{"formula": "CaPtAs", "sg": "P-6m2", "case": "(11-20) surface plane, 6.3 Å thick film", "xc": "SG4", "E_vac − E_F [eV]": 3.49}
{"formula": "Ca3Pt4Si2", "sg": "C2/m", "case": "(010) surface, 4.2 Å film", "xc": "rMS-RPBEl", "E_vac − E_F [eV]": 3.20}
{"formula": "BaCo2Ga5", "sg": "Immm", "case": "(100) surface plane, 8.1 Å thick film", "xc": "r²SCAN", "E_vac − E_F [eV]": 3.76}
{"formula": "CdCl2-type cobalt chloride", "case": "freestanding sheet, 1 monolayer", "xc": "DFT-LDA", "E_vac − E_F [eV]": 6.08}